At the r2SCAN on HSE06 geometries level, an Ir substitutional on Zn (IrZn) in zinc oxide (ZnO) (net charge +2, electron spin 1/2, roughly Cs local symmetry) (remark: sensitive to the k-mesh) shows a total spin-up minus spin-down population of the Ir atoms of 0.60 electrons, a total spin-up minus spin-down population of the O atoms of 0.36 electrons and a total spin-up minus spin-down population of the Zn atoms of 0.05 electrons.